First-principles data

With HSE06 on r2SCAN+rVV10 geometries, we obtain for cerium-doped tetragonal HfO₂ (space group P42/nmc) with clustered, neighbouring dopants occupying 12.5% of the cation sites (stress-free, Hf28Ce4O64 cell) (remark: not checked against measurements; the tetragonal cell is distorted, and is tetragonal only on average) a theoretical bandgap (counting any defect levels) of 3.94 eV.
With DD-PBE0 on r2SCAN+rVV10 geometries, we obtain for CaHfO₃ perovskite ((111) film at +2% biaxial strain, space group P21/c) (remark: not checked against measurements) a theoretical bandgap of 6.64 eV.
Calculations on B1 MgO with 2 substitutional Be on the Mg sublattice per 16-formula-unit supercell (one quasi-random cell, (001) film clamped to the lattice of TiN, space group P1) with DD-PBE0 on r2SCAN+rVV10 geometries (remark: not checked against measurements) yield a theoretical bandgap of 7.65 eV.
Calculations on w-GaN:Gd with Gd at 8.33% of cation sites ((0001) film at -3% biaxial strain, one quasi-random Ga44Gd4N48 cell) with HSE06 on r2SCAN+rVV10 geometries (remark: this method missed its lab check; 4f levels left out) yield a theoretical bandgap (counting any defect levels) of 3.30 eV.